## CSi7 [C2/m]
vdW-DF-cx results
remark: doubtful: it includes the strain energy of another functional's geometry
formation energy: 0.9 eV per atom